HSE06 run on elpasolite K2NaScF6 finished: calculated band gap = 9.01 eV
r2SCAN run on SrFeSi in No. 129 finished: calculated band gap = 0.00 eV